LiBiS2 in R-3m by the Wannier-Mott model (on r2SCAN's masses and permittivity) (remark: by the Wannier-Mott model) -> calculated exciton binding energy Eb accounted for in the optical band gap 0.05 eV
SrZnOTe in R3m by the Wannier-Mott model (on r2SCAN's masses and permittivity) (remark: by the Wannier-Mott model) -> calculated exciton binding energy Eb accounted for in the optical band gap 0.06 eV